DFT results

harmonic transition-state theory on RPBE//rev-vdW-DF2 gives the dissociation of adsorbed CH₃OH into adsorbed CH₂OH and H on Ru(101̄1) a log10 of the forward rate constant in s⁻¹ (200 °C) of 5.5, a log10 of the forward rate constant in s⁻¹ (300 °C) of 6.6, a log10 of the forward rate constant in s⁻¹ (400 °C) of 7.4, a log10 of the backward rate constant in s⁻¹ (300 °C, per site at unit coverages) of 5.7 and a log10 of the reaction probability per collision from the gas (300 °C) of -7.9.

optB88-vdW//r2SCAN+rVV10 predicts that the reaction iPrOH → OiPr* + H* (by O-H scission, opening one of the surface's Si-N bonds; iPrOH = isopropanol) on amorphous Si₃N₄ with surface densities of 4.3 NH₂ and 4.3 NH per nm² (1.16 nm² of surface per supercell) (remark: not checked against measurements; its edge-sharing tetrahedra may be unusually reactive; one patch of a glass that a learned potential made; the slab has a lower form) has a reaction energy (from the separated reactants to the adsorbed products) of -1.20 eV.

LDA on r2SCAN+rVV10 geometries gives a ferroelectric Pca2_1 Hf₀.₅Zr₀.₅O₂(001) film sandwiched between Ti-terminated TiN(111) electrodes under short-circuit conditions (8 cation planes thick, ordered alloy, rock-salt TiN strained to fit the film, abrupt single-domain model, polarization counted from cubic fluorite, polarized from bottom to top, with one O vacancy between cation planes 5 and 6 from the bottom, on a site that is fourfold in the bulk, one per 79 Å², neutral cell) (remark: not checked against measurements; the film became distorted at an interface) a vacancy formation energy (relative to O2 at 0 K, uncorrected) of 6.51 eV.

HSE06 on r2SCAN geometries gives an O atom (bonded to 3 In; 2.57 Å from the defect) at interstitial H (charge -1; as a hydroxyl; nearest metals In at 2.3 Å, In at 2.5 Å, Zn at 2.5 Å, In at 2.6 Å and In at 2.8 Å) in amorphous multicomponent oxide with In, Ga and Zn cations in a mole ratio of 4:2:3 (remark: such values missed their lab check; a learned potential made the glass; metals trap two of the electrons, and in HSE06 such forms are almost never as stable as charge +1) a quadrupole coupling C_Q of ¹⁷O of 4.13 MHz.

HSE06 hybrid DFT gives orthorhombic Ca-Ir-In compound CaIrIn₄ [Pmma] (structure optimized with r2SCAN, axes chosen so that a > c > b) a ballistic conductance per area (across the (111) plane) of 0.287 ×10¹⁵ S/m².

HSE06 (relaxed in HSE06) predicts that a peroxide defect formed by hole self-trapping (charge state +2) in amorphous In-Ga-Zn-O (In:Ga:Zn = 1:1:4) (within a few angstroms of a valence-band-edge oxygen atom, originally with zinc neighbors at 1.93, 1.98, 2.00 and 2.04 Å) (remark: a learned potential made the glass; not checked against measurements, and a related check on crystals missed; one site in one model) has a transition level below conduction band (+2/0) of 1.78 eV and a transition level above valence band (+2/0) of 0.67 eV.

ωB97M-V/SMD//B3LYP-D4 predicts that the intermediate in the aqueous oxidation of the Si-Ge bond of SiH2(GeH3)-GeH3 (a cluster model of SiGe) by H2O2 with F⁻ (3 further explicit waters, etchant at 1 mol/L, its parts already together, multistep oxidation; at this point: adduct) has a Si-Ge Wiberg bond order (bond to the leaving group) of 0.79, an intrinsic atomic orbital charge on the central Si of 0.52 e, an intrinsic atomic orbital charge on the leaving Ge of 0.04 e and a Si-O Wiberg bond order (new bond) of 0.31.

ωB97M-V/SMD//B3LYP-D4 gives the oxidation of the Si-Si bond in the silicon cluster model SiH(SiH₃)₂-SiH₃ by H₂SO₅ in aqueous solution (one-step oxidation by 1 molar preassociated etchant with 3 added explicit waters) (remark: this method missed its lab check; probably too high, as this functional overestimates saddles with a long O-O bond) a Gibbs energy barrier at 25 °C (largest rise from the reactants or any minimum reached first) of 136.0 kJ/mol and a log10 of the Eyring rate per bond in s⁻¹ (25 °C, 1 mol/L of preassociated etchant) of -11.0.

HSE06 on r2SCAN+rVV10 geometries gives polar o-ZrO₂ with 6.25% of the cations replaced by Ce ((111)-oriented film at -2% biaxial strain, single Zr₃₀Ce₂O₆₄ special quasirandom structure, lowest unconstrained polarization-switching path found for 32 formula units) a theoretical band gap (at the transition state) of 4.0 eV.

PBE0-D3(BJ) predicts that gaseous SnCl2(AsH3) has a Sn-Cl distance (centre to ligand) of 2.407 Å, a Sn-As distance (centre to ligand) of 2.941 Å, an intrinsic atomic orbital charge on the central Sn of 0.65 e and a Bader charge on the central Sn of 1.15 e.

RPBE gives Ni diffusion along the Σ9 (221)[1-10] symmetric tilt grain boundary in fcc Ag (remark: the same calculation in r2SCAN missed its lab check) an energy of the substitutional Ni above the most stable state of Ni there of 0.00 eV and an energy of the Ni interstitial or interstitialcy above the most stable state of Ni there of 0.18 eV.

transition-state theory on HSE06-D3(BJ)//r2SCAN+rVV10 predicts that the reaction Ru(dmbd)(CO)3 → Ru(dmbd)(CO)2* + CO (Ru(dmbd)(CO)3 = tricarbonyl(2,3-dimethylbutadiene)ruthenium) on methylated amorphous SiO2 (a model of SiOCH), with 2.8 Si-CH3 and 1.4 OH per nm² (1.45 nm² cell, gas at 10 Pa) (remark: r2SCAN+rVV10 missed its lab check on sticking probabilities; one patch of a glass that a learned potential made; the slab may have a lower form) has a log10 of the net rate per site in s⁻¹, ignoring competing reactions (150 °C) of -13.6, a log10 of the net rate per site in s⁻¹, ignoring competing reactions (250 °C) of -11.3, a log10 of the net rate per site in s⁻¹, ignoring competing reactions (350 °C) of -9.7 and a log10 of the net rate per site in s⁻¹, ignoring competing reactions (450 °C) of -8.6.

HSE06 hybrid DFT predicts that orthorhombic Y-Ni-Al compound YNiAl₄ [Cmcm] (r2SCAN-optimized geometry with lattice parameters a < c < b) has a mean Fermi velocity of 7.40 ×10⁵ m/s.

optB88-vdW//r2SCAN+rVV10 predicts that the reaction O-H* + SiH2Cl2 → O-SiH2Cl* + HCl on amorphous Al₂O₃ surface with an OH density of 7.2 nm⁻² (1.11 nm² of surface per supercell) (remark: not checked against measurements; one patch of a glass that a learned potential made; other bonds change too; the slab has a lower form) has a reaction energy (from the separated reactants to the adsorbed products) of -1.27 eV, a reaction energy (from the separated reactants to the separated products) of -0.77 eV and a desorption energy of the gaseous product of 0.50 eV.

r2SCAN+rVV10 predicts that a 4-layer stack of H-MoTe2 in AbA BcB CaC AbA stacking (anions in capital letters, lowest plane first, field D/ε0 applied along the stacking axis, positive bottom to top, atoms not allowed to move, steps give the vacuum over the slab relative to that under it, omitting the drop the field alone would produce) (remark: not checked against measurements) has an electrostatic potential step at -2 V/nm of -5198.7 mV, an electrostatic potential step at -1 V/nm of -2670.0 mV, an electrostatic potential step at -0.4 V/nm of -1165.6 mV, an electrostatic potential step at 0 V/nm of -157.6 mV, an electrostatic potential step at 0.4 V/nm of 850.4 mV and an electrostatic potential step at 1 V/nm of 2362.3 mV.

r2SCAN meta-GGA gives an In atom (neighbours O at 2.07, 2.07, 2.08, 2.19 and 2.37 Å; nearest metal In at 3.21 Å) in amorphous InGaZnO4 (defect-free, quenched sample 3) (remark: not checked against measurements; a learned potential made the glass) an initial-state In 1s binding-energy shift (relative to its element's mean in the defect-free film) of -0.23 eV.